Calculated properties

orthorhombic barium magnesium sulfide BaMg$_{2}$S$_{3}$ (Immm), temperature: 1200 | PET-MAD, by classical dynamics at 300 K | linear CTE at 300 K (MD, universal potential) 16.9 10⁻⁶/K